Task: estimate the r²SCAN+rVV10 on rescaled r²SCAN geometries result for P bound to the N vacancy in hafnium nitride (Fm3̄m, #225) (remark: not checked against measurements; the small cell strains the interstitial, raising its energy).
Answer: log10 of the vacancy concentration per host atom required to trap 50% of the P at 100 °C -79.5, log10 of the vacancy concentration per host atom required to trap 50% of the P at 400 °C -43.8 and log10 of the vacancy concentration per host atom required to trap 50% of the P at 800 °C -27.3